{"formula": "aminated monoclinic HfO2(001), with 3.8 bridging NH2 and 3.8 bridging OH per nm²", "case": "surface Hf atom (bonded to 5 O and N, and to O of the adsorbate; 1.3 Å below the adsorbate-free surface's top heavy atom) beside intact adsorbed RuO4, coverage 0.95 per nm²", "xc": "HSE06 ΔSCF on r2SCAN+rVV10 geometries", "remark": "its lab check passed, but had no case like this; the surface is metastable, as it has a lower form; less sure for a transition metal in a compound", "Hf 4f7/2 chemical shift referenced to the substrate's own Hf 4f7/2 line [eV]": -0.15}